Calculated properties

PBEsol+D3(BJ) predicts that the (11-20) facet of AlH₃ (aluminum trihydride) (space group R-3c) (slab thickness = 6.7 Å) has an electron affinity χ of 4.26 eV. DFT-LDA gives the (110) surface of TiSnS4 (space group Imma) (7.5 Å film) an electron affinity χ of 5.62 eV. HSE06 hybrid DFT predicts that a 2D sheet of HfSn₂S₃Se₃ (remark: doubtful) has an electron affinity χ of 5.28 eV. DFT (PBE) predicts that the (010) ordered Al₀.₇₅Ga₀.₂₅P surface (space group Cm) (slab thickness = 7.7 Å) has an electron affinity χ of 3.92 eV.